formula & symmetry & system & theory & remark & surface energy per unit area [J/m^2] & experiment \\
\hline
(100) Nb₃Ni₃Ga₂ surface & Cmcm, #63 & spin-paired calculation & DFT (r2SCAN) & - & 2.27 & - \\
(211) CsCl-type ThTe surface & - & - & r2SCAN+rVV10 & - & 1.23 & - \\
(100) LiCa₄B₃N₆ surface & Im-3m, #229 & - & DFT (r2SCAN) & may be polar & 1.73 & - \\
LiBaP & P63/mmc & (0001) surface & DFT (r2SCAN) & - & 0.70 & - \\
(02-21) RuSi₁₅N₃₂ surface & R-3, #148 & - & DFT (r2SCAN) & may be polar & 2.22 & - \\
alpha-MnAs & P63/mmc & (10-11) surface & DFT (r2SCAN) & - & 0.94 & - \\
dmitryivanovite (CaAl₂O₄) & - & (010) surface & DFT (r2SCAN) & - & 1.54 & - \\
Ni3V2O8 & Cmce & (111) surface & r2SCAN+U & - & 1.15 & - \\
(10-17) Sc₈C₃N surface & R-3m, #166 & - & r2SCAN+rVV10 & - & 1.85 & - \\
Ag2CuPO4 & P1 & (112) surface & DFT (r2SCAN) & - & 0.49 & - \\
(0001) LuAuGe surface & P6₃mc, #186 & - & DFT (r2SCAN) & - & 1.40 & - \\
(221) Ti₆HgBi surface & Pm-3, #200 & - & DFT (r2SCAN) & - & 1.69 & - \\
Bi2TeO6 & Cmce & (111) surface & DFT (r2SCAN) & - & 0.94 & - \\
(0001) Be surface & P6₃/mmc, #194 & - & DFT (r2SCAN) & - & 1.80 & Be (hcp, P63/mmc): mean surface energy = 1 J/m² \\
(11-21) Hf₆NiSb₂ surface & P-62m, #189 & spin-paired calculation & DFT (r2SCAN) & - & 1.78 & - \\
(010) InGa₃O₆ surface & Cm, #8 & - & DFT (r2SCAN) & - & 1.35 & - \\
(11-20) Ta₃S₄ surface & P6₃/m, #176 & - & DFT (r2SCAN) & - & 0.93 & - \\
(10-1) Ba₄CaSn₁₁O₁₆ surface & Pm, #6 & - & DFT (r2SCAN) & - & 0.42 & - \\
(010) Cs₅AsS₄Cl₂ surface & Amm2, #38 & - & DFT (r2SCAN) & perhaps lowered by a distortion & 0.19 & - \\
(0001) Fe₃Co₄Ge₂ surface & P-3m1, #164 & - & DFT (r2SCAN) & - & 2.12 & - \\
(331) Heusler Cu₂TiIn surface & Fm-3m, #225 & - & DFT (r2SCAN) & - & 1.59 & - \\
Pd4ZnSi & Pnma & (102) surface & RPBE & - & 1.10 & - \\
(102) Cu₆TaNbTe₈ surface & P-4m2, #115 & - & r2SCAN+rVV10 & perhaps lowered by a distortion & 0.69 & - \\
(011) CaTm₂Se₄ surface & P2/m, #10 & - & DFT (r2SCAN) & - & 0.61 & - \\
(111) CsCl-type CaCd surface & - & - & DFT (r2SCAN) & - & 0.75 & - \\
(101) InO surface & I4/mmm, #139 & - & DFT (r2SCAN) & - & 0.68 & - \\
(112) Sc₂Cu₂Si₃ surface & Cmcm, #63 & - & DFT (r2SCAN) & - & 1.36 & - \\
LaNi2Al5 & Immm & (121) surface, no spin & DFT (r2SCAN) & - & 1.54 & - \\
(101) CdBi₂ surface & Pnnm, #58 & - & r2SCAN+rVV10 & - & 0.38 & - \\
Si24OSe47 & P1 & (-211) surface & r2SCAN+rVV10 & - & 0.13 & - \\
(101) SnTe₅ surface & C2, #5 & - & DFT (r2SCAN) & - & 0.14 & - \\
(010) Li₂ZnGeO₄ surface & Pc, #7 & - & r2SCAN+rVV10 & - & 1.04 & - \\